Within BEEF-vdW, Zr5ZnSn3 [P63/mcm] is found to have a density of states within about 0.4 eV of the Fermi level of 0.742 states/eV per atom.
The neutral Mn vacancy (VMn) (site 2 of 2) in LiMnPO₅ [P1̄] (calculated in a cell of 32 atoms) was studied in HSE06 (remark: doubtful), where its calculated widest gap near the Fermi level equals 1.565 eV, its calculated gap between filled and empty levels equals 1.565 eV and its largest spin moment on one atom equals 2.554 μB.